According to DFT-PBE, SrVO3 (Pm-3m) (on the lattice of SrMoO3) has a density of states N(E) averaged over approximately EF ± 0.2 eV of 0.405 states/eV per atom, a spin polarization near the Fermi level of 25.35 % and a maximum local spin moment of 0.376 μ_B. According to optB88-vdW, CNb (P6_3/mmc) has a density of states N(E) averaged over approximately EF ± 0.2 eV of 0.454 states/eV per atom. According to LAK, CoPdCu (P-3m1) (+0.75% biaxial strain in the (0001) plane) has a density of states N(E) averaged over approximately EF ± 0.2 eV of 0.664 states/eV per atom, a spin polarization near the Fermi level of -58.70 % and a maximum local spin moment of 2.106 μ_B. According to GFN1-xTB (tight binding), SnSi3C2Ge2 (Cm) (-2% uniaxial strain along [100]) has a density of states N(E) averaged over approximately EF ± 0.2 eV of 0.048 states/eV per atom.